Task: estimate the ωB97M-V//r2SCAN+rVV10 result for iPrOH adsorbed on α-cristobalite SiO2(101) with 4.9 Si-CH3 per nm² (coverage 0.61 per nm², intact) (remark: not checked against measurements).
Answer: adsorption energy, defined as E(adsorbate/surface) − E(surface) − E(free adsorbate) -0.47 eV